compound	space group	theory	bare intraband plasma frequency ħω_p [eV]	lowest of the three principal unscreened plasma energies [eV]	lowest plasmon energy ħω_pl [eV]	solar absorptance αs (opaque) [%]	luminous transmittance of a 10 nm thick film [%]	spectral width of the indefinite-permittivity range [eV]
TiPd4Zn2Ga	P4/mmm, no. 123	DFT (r2SCAN)	4.95	3.56	12.50	43	21	0.00
La2HfIr4Si3	P-4m2, no. 115	DFT (r2SCAN)	3.19	2.42	16.09	52	31	0.00